Computed values

Compound, Symmetry, System, Theory, Remark, Result
Pd7AuGe2, I4/mmm, -, DFT (r2SCAN), -, electric field gradient (EFG) Vzz at gold nuclei 1.74 ×10²¹ V/m²; Au-site field-gradient asymmetry parameter 0.00; Au NQCC (absolute value) 23.1 MHz; highest nuclear quadrupole resonance frequency of gold 11.5 MHz
NbPdPt, Pmmm, -, DFT (r2SCAN), -, electric field gradient (EFG) Vzz at platinum nuclei 8.41 ×10²¹ V/m²; Pt-site field-gradient asymmetry parameter 0.05
LaMgTe2, Amm2, -, r2SCAN+rVV10, -, La-site field-gradient asymmetry parameter 0.15; electric field gradient (EFG) Vzz at magnesium nuclei -1.49 ×10²¹ V/m²; Mg-site field-gradient asymmetry parameter 0.25
Mg8IrPt2, C2/m, -, DFT (r2SCAN), -, electric field gradient (EFG) Vzz at iridium nuclei -9.12 ×10²¹ V/m²; Ir-site field-gradient asymmetry parameter 0.11; Ir NQCC (absolute value) 180 MHz; highest nuclear quadrupole resonance frequency of iridium 90.2 MHz; electric field gradient (EFG) Vzz at platinum nuclei 7.05 ×10²¹ V/m²; Pt-site field-gradient asymmetry parameter 0.84
RbHgPaCl6, P-31c, -, r2SCAN+rVV10, -, electric field gradient (EFG) Vzz at mercury nuclei 2.36 ×10²¹ V/m²; Hg-site field-gradient asymmetry parameter 0.00
Ca5O6Zn, C2/m, "Zn self-interstitial, growth conditions most conducive to defect formation", r2SCAN with HSE06 band edges, further charges may be stable, "formation energy (charge +1, Fermi level at VBM) -0.13 eV"
Nb2Pd9Au, P4/mmm, -, DFT (r2SCAN), -, electric field gradient (EFG) Vzz at gold nuclei 4.24 ×10²¹ V/m²; Au-site field-gradient asymmetry parameter 0.00; Au NQCC (absolute value) 56.1 MHz; highest nuclear quadrupole resonance frequency of gold 28.1 MHz
BST50(110) [perovskite (100)]/InGa3N4(010) [wurtzite (11-20)] stack, -, -, r2SCAN+rVV10 with HSE06 band edges, -, valence band offset (BaSrTi2O6 relative to InGa3N4) -0.93 eV; conduction band offset (BaSrTi2O6 relative to InGa3N4) 0.19 eV
Co3IrP4Y2, P-4m2, -, DFT (r2SCAN), -, electric field gradient (EFG) Vzz at iridium nuclei -11.5 ×10²¹ V/m²; Ir-site field-gradient asymmetry parameter 0.07; Ir NQCC (absolute value) 227 MHz; highest nuclear quadrupole resonance frequency of iridium 114 MHz
rhombohedral perovskite AlLaO3, -, Ca on the La site adjacent to Hf on the Al site, hybrid DFT (HSE06), -, "Eb (p-type limit, EF = Ev, energy cost of separating the pair) 0.02 eV; Eb (EF = Ev + Eg/2, energy cost of separating the pair) 0.24 eV; Eb (n-type limit, EF = Ec, energy cost of separating the pair) 0.24 eV"
B4FeW, P-6m2, -, DFT (r2SCAN), -, elastic modulus c13 25.3 GPa
C18H13N3O3, P-1, -, r2SCAN+rVV10 shifted to the HSE06 gap, -, calculated absorption onset relative to the band gap 0.09 eV; direct absorption coefficient at 589 nm 2.9 per μm